Computed values

compound	space group	case	functional	remark	result
Zn$_{2}$Sc$_{3}$AlO$_{8}$	R-3m, rhombohedral	-	rigid-ion Morse (force field)	-	cell volume per atom 11 Å³/atom
GdAsP2	C2/m	-	PBE+U	-	maximum local spin moment 6.920 Bohr magnetons
CrTiHfN3	Imm2	-1% biaxial strain in the (001) plane	GGA-PBEsol	-	cell parameter a 3.008 Å; unit-cell parameter b 4.274 Å; c-axis lattice parameter 9.078 Å; volumetric mass density 9.117 g/cm³; average distance from each atom to its closest neighbor 2.077 Å; smallest first-neighbour distance of hafnium 2.137 Å
TiNbGe$_{2}$Si$_{2}$	C2, monoclinic	-	PET-OMAD-S (machine-learned potential)	-	cell volume per atom 15 Å³/atom
Cs$_{3}$RbCl$_{4}$	Cmmm, orthorhombic	+1% biaxial strain in the (001) plane	PET-OMat-S (machine-learned potential)	-	elastic strain energy 0.830 meV per atom; mean in-plane stress (negative in compression) 0.363 GPa
fcc La	Fm-3m, cubic	-	rSCAN	doubtful: it includes the strain energy of another functional's geometry	total energy relative to the hexagonal close-packed (A3) phase -22.21 meV per atom
ZrSnN2Cl2	-	sheet, +1% biaxial strain in its plane	HSE06@PBE	-	calculated E$_{g}$^dir 2.818 eV
FeVAs2	Pmn21	-	LDA (VWN)	-	N(E) within ~0.2 eV of E$_{F}$ 0.966 states/eV per atom; spin polarization P close to the Fermi level 5.53 %; maximum local spin moment 1.570 Bohr magnetons
Zn3SSeTe	P3m1	-	GW (G0W0@PBE)	-	calculated energy band gap 1.0 eV
Ba$_{2}$FeTaO$_{6}$	P4/mmm, tetragonal	-	MACE-MPA-0 (machine-learned potential)	not the ground state	cell volume per atom 14 Å³/atom
MgCd$_{3}$ZnTe$_{5}$	Cm, monoclinic	+1% biaxial strain in the (001) plane	SevenNet-l3i5 (machine-learned potential)	-	cell volume per atom 35 Å³/atom
AuHg$_{3}$	Pm-3n, cubic	-	r2SCAN+SOC	doubtful	N(E) within ~0.2 eV of E$_{F}$ 0.311 states/eV per atom
CoNiSnSi	P4mm, tetragonal	-	AM05	-	mean magnitude of the group velocity on the Fermi surface 3.296 10⁵ m/s
RuNi$_{3}$Ge$_{4}$	Pm, monoclinic	+3.6% uniaxial strain along [001], other dimensions held	SevenNet-0 (machine-learned potential)	doubtful: it relaxed to a cell whose proportions differ from the given one's by over 8%	elastic strain energy 7.946 meV per atom; σ$_{uniaxial}$ (tensile > 0) 4.967 GPa
columbite CaNb$_{2}$O$_{6}$	-	-0.75% biaxial strain in the (001) plane	PBE0@PBE	-	calculated E$_{g}$^dir 6.401 eV
orthorhombic NaH$_{2}$N	-	+4.5% uniaxial strain along [001]	GGA-PBEsol	doubtful	orientationally averaged effective hole mass (harmonic average) 2.829 m0
MoP	P6$_{3}$/mmc, hexagonal	started as NiAs type	WC	-	N(E) within ~0.2 eV of E$_{F}$ 0.433 states/eV per atom; mean magnitude of the group velocity on the Fermi surface 5.856 10⁵ m/s; energy relative to the WC-type phase 48.52 meV per atom
GdFe$_{4}$C$_{4}$	P4$_{2}$/n, tetragonal	-	PBE+U	-	cell volume per atom 10 Å³/atom
CaCdCoAs$_{2}$	I-4m2, tetragonal	-	GGA-PBEsol	-	magnetic moment 0.0 μ_B/atom
TaRu$_{2}$Al	P4/mmm, tetragonal	+2.25% shear strain between [100] and [001]	GGA-PBE	-	N(E) within ~0.2 eV of E$_{F}$ 0.237 states/eV per atom; mean magnitude of the group velocity on the Fermi surface 4.572 10⁵ m/s
Co2AgCu2	C2/m	+2% uniaxial strain along [001], other dimensions held	GGA-PBEsol	-	magnetic moment 0.7 μ_B/atom
MgCoGeO$_{4}$	Imma, orthorhombic	-	HSE	-	magnetic moment 0.0 μ_B/atom
vacancy-ordered double perovskite Cs$_{2}$SnCl$_{6}$	-	-1.2% biaxial strain in the (001) plane	r²SCAN	-	elastic strain energy 0.570 meV per atom; mean in-plane stress (negative in compression) -0.247 GPa
GaBP2	R3m	-1% uniaxial strain along [0001]	rSCAN	-	cell volume per atom 16 Å³/atom